When indium gallium zinc oxide (InGaZnO₄) (space group #160) (-3% [112̄0] uniaxial strain) is calculated with r²SCAN, the mean atomic volume is 11.5 Å3/atom. When AgAs3O6 (space group P2/m) is calculated with MS-B86bl, the mean atomic volume is 14.1 Å3/atom.